DFT results

Compound	Symmetry	Case	Functional	Remark	Result	experiment
Sr$_2$Fe$_3$CuAs$_4$	#132	-	r²SCAN	the magnetic order is undecided	largest atomic moment 2.99 μB; magnetisation 0.00 T; size of the spin polarisation at Fermi level 0.00 %; lead of parallel spins over the best other order -222 meV per magnetic atom	-
triiron silicide	#225	-	r²SCAN	-	bulk modulus 175 GPa	-
Ra$_3$Hf$_8$N$_{12}$	#150	-	r²SCAN	-	net moment 0.00 μB/atom	-
Na$_3$Ge$_3$TaSi$_2$O$_{14}$	#150	-	r²SCAN	-	shear modulus 39 GPa; Young's modulus 98 GPa	-
ZrTa$_5$C$_5$	#12	(101) surface	r²SCAN	-	work function 3.64 eV	-
yttrium hexaboride	#221	-	r²SCAN	-	net moment 0.00 μB/atom	-
CaSnF6	P42/mcm	-	r2SCAN+rVV10	-	energy of formation -3.36 eV/atom	-
CuCdZnTe$_3$	#8	(10$\bar{1}$) surface	r2SCAN+rVV10	-	surface energy 0.50 J/m2	-
Zr14NbAg2Hg2Sn	P42/m	-	r2SCAN+rVV10	-	net moment 0.00 μB/atom	-
Pt2NiAl	I4/mmm	-	r2SCAN+rVV10	-	energy of formation -0.67 eV/atom	-
B$_3$AsP$_2$	#36	-	r²SCAN	-	volume 12.3 Å³/atom	-
Cd$_3$Zn$_4$Al$_4$Se$_{12}$	#1	-	HSE	-	theoretical band gap 2.84 eV	-
rock-salt MnO	Fm-3m	-	r²SCAN	-	density 5.48 g/cm³; energy above competing phases 37 meV/atom; cohesive energy 4.91 eV/atom	density 5.4 g/cm³ (298 K), cohesive energy 915.1 kJ/mol (enthalpy of atomisation at 298 K)
CuHgTeBr	#51	(101) surface	r²SCAN	-	surface energy 0.19 J/m2	-
AcNi2As2	Pnma	(001) surface, no spin	GGA-PBEsol	-	work function 3.25 eV	-
SrGeN2	P212121	-	GGA-PBEsol	-	binding energy of a hydrogen-like donor 22.64 meV; orbital radius of a hydrogen-like donor 22.3 Å; static permittivity that screens a point charge 14.2	-